First-principles data

crystal & system & functional & remark & result \\
\hline
RuAl(110) (clean surface) & N atom (in C8H24N4Ta; bonded to 2 C and Ta, and to Ru of the surface; one of 2 alike) of reacted Ta(NMe2)5 (split into C8H24N4Ta (on Al and Ru), C2H5N (on Al and Ru) and H (on Ru)), 1.00 nm⁻² coverage & RPBE ΔSCF on r²SCAN+rVV10 geometries & not checked against measurements; other products may be lower & core-level N 1s binding-energy shift (relative to N bonded to 2 C and Ta in gaseous Ta(NMe2)5, a mean over 5 such atoms, after adding the adsorbate-free surface's work function) 0.29 eV \\
Ta substituting for Si at the (211) twin boundary in C11b WSi$_2$ & A = 0.85 nm² per solute & DFT (PBEsol) & not checked against measurements & segregation energy at the most stable site, relative to a substitutional site in bulk WSi$_2$ (negative = favorable segregation) -2.99 eV \\
Si (elemental silicon) & interstitial cobalt atom ($\mathrm{Co_{i}}$), charge 0, spin 1/2, about D3d symmetry, nucleus: Si with 4 Si at 2.36 to 2.37 Å, 3.52 Å from the atom with the most spin, mean of 2 alike & r²SCAN on HSE06 geometries & not HSE06's ground state; the isotropic part lacks core polarization & ²⁹Si isotropic hyperfine coupling constant -10.9 MHz; anisotropic HF interaction constant b for ²⁹Si (defined by A∥ = a + 2b) -0.42 MHz \\
interstitial Cl atom in the vicinity of the a-Al$_2$O$_3$/a-InGaZnO$_4$ interface & at a depth of 0.9 Å in amorphous InGaZnO$_4$ from interface 1, first shell of 1 Ga + 1 Zn for defect charge +1 and 1 Ga + 1 Zn for -1 & HISS & one site in one model; includes a wider rearrangement of the stack; involves a charge at which the stack's own anions bond to each other; the defect moves or rebonds away from this site; not converged with the cell's size; the same calculation in HSE06 missed its lab check & (+1/-1) charge transition level above the a-InGaZnO$_4$ VBM 1.52 eV \\
near-interface Si dangling bond with three Si back-bonds at SiO$_2$/Si(001) in model 3 & 0.8 Å into the Si from interface 2, total charge 0, reaction: Si• + HCl → Si-Cl + H & HISS & one path at one site in one model; may include a change elsewhere in the stack; not checked against measurements & reaction energy from isolated reactants to isolated products 1.15 eV \\
tetragonal strontium titanium oxide & vanadium dopant on a titanium site, total spin moment of 1 μB in the 0 charge state and 2 μB in the -1 charge state & HSE06 hybrid DFT & depends on the cell's size; may include a distortion of the host itself & acceptor ionization energy (−1/0) 2.55 eV; (−1/0) acceptor level below the conduction band 0.80 eV \\
oxygen-doped P6₃mc AlN with 1.39% substitution on the nitrogen sublattice (6.7×10²⁰ dopant atoms/cm³) & periodic dopants in charge state q = 0, undoped lattice parameters from r2SCAN, w/o SOC & TASK on r²SCAN geometries & not checked against measurements & ΔE$_C$ on doping, lowest sublevel of the split edge -0.196 eV; spectral weight carried by the lowest level arising from the conduction-band-edge splitting 88 %; doping-induced shift of the second-lowest level of the split conduction band edge 0.474 eV; spectral weight (split conduction band edge, 2nd-lowest level) 9 % \\
NO on S's site in free-standing monolayer 1T-SnS2 & - & r²SCAN+rVV10 & a further charge may be stable & lowest-energy charge state for a mid-gap Fermi level 0.00 e \\
GaAs (gallium(III) arsenide) & manganese dopant on a gallium site (MnGa), charge 0, spin 2, about C3v symmetry, nucleus: As with 4 Ga at 2.45 to 2.46 Å, 6.2 Å from the atom with the most spin, mean of 3 alike & HSE06 hybrid DFT & the isotropic part lacks core polarization; in a test radical the isotropic part was over 25% off the all-electron value & smallest-magnitude principal value of the ⁷⁵As hyperfine tensor -1.98 MHz; ⁷⁵As hyperfine principal component A$_2$ (ordered by magnitude) 5.75 MHz; ⁷⁵As principal hyperfine coupling constant of largest magnitude 5.84 MHz \\
β-Si$_3$N$_4$(0001) surface terminated with 6.0 NH$_2$ and 6.0 NH per nm² & band of the skeletal bend at C bonded to three C and Ru (the higher in wavenumber of 2 such; one mode per cell) at the reacting site after the step N-H* + Ru(EtCp)(dmpd) → N-Ru(EtCp)* + Hdmpd (dmpd = 2,4-dimethylpentadienyl), 1.5 nm² supercell & r²SCAN+rVV10 & not checked against measurements; the product may have lower forms & IR intensity per cell from the dynamic dipole normal to the surface 0.8 km/mol \\
pristine (111) facet of Rh & ordered monolayer of the carboxylic acid C12H25NO2 (R-COOH → RCOO* + ½ H2, R = 11-aminoundecyl), 1-molecule cell, 5.36 molecules/nm² & BEEF-vdW on rev-vdW-DF2 geometries & not checked against measurements & reaction energy per molecule relative to the uncoated surface and gas-phase molecules (negative = favorable) -1.40 eV; Φ$_{bare}$ 5.36 eV \\
ZnO in the flat-layer P6_3/mmc-type hexagonal structure (planarity imposed), with Na on 8.33% and In on 8.33% of cation sites & no applied stress, one SQS realization with cell contents Zn$_{40}$Na$_4$In$_4$O$_{48}$ & r2SCAN meta-GGA & not checked against measurements & relative energy (wurtzite phase = 0) 70.0 meV per formula unit \\